Computed values

Formula  Space group  Case  Functional  Result
hexagonal Nb3CsO6  P-62m  -  r2SCAN  compression modulus 81 GPa
Y16InSi11  P-4  -  r2SCAN  compression modulus 71 GPa
monoclinic Be13Se15  Cm  -  r²SCAN+rVV10  cell volume per atom 18 Å^3/atom
monoclinic In2Si2O7  C2/m  hydrogen in an interstitial position  r2SCAN  relaxation volume of one H interstitial 11.3 Å³; H-induced change in net cell magnetic moment (one atom added) 0.00 μ_B
monoclinic WTaO5  C2/c  -  r²SCAN+U  total magnetic moment per atom 0.0 μB per atom
rhombohedral Mo2W2Ta  R-3m  -  r2SCAN  compression modulus 280 GPa
Pt2ZnAl  I4/mmm  -  r2SCAN  compression modulus 205 GPa
orthorhombic RuLaSi2  Cmcm  -  r2SCAN  computed E_gap 0.0 eV
hexagonal ordered In0.25Al0.75P (10-10)  P63mc  -  r2SCAN  ionization potential 5.7 eV
Na16Hg3Te8  R-3m  -  r²SCAN+rVV10  cell volume per atom 31 Å^3/atom
rhombohedral Hf5Y4N10  R-3m  -  PBEsol  total magnetic moment per atom 0.0 μB per atom
AgSO4  P21/m  -  r2SCAN  cell volume per atom 13 Å^3/atom